1. gas-phase reaction Ti(OMe)4(AsH3) → Ti(OMe)4 + AsH3: PBE0-D3(BJ) (remark: a ligand is only loosely held) Ti-As bond distance to the departing ligand in the reactant complex 3.836 angstrom, total bond order to the leaving ligand (Wiberg-Mayer analysis) 0.02, net Bader charge on the leaving group in the reactant 0.01 e, electronic dissociation energy to unrelaxed fragments 17 kJ/mol